Ca2Rh3PtSn4 (P-4m2) by r2SCAN meta-GGA → average DOS within approximately ±0.4 eV of the Fermi level 0.539 states/eV per atom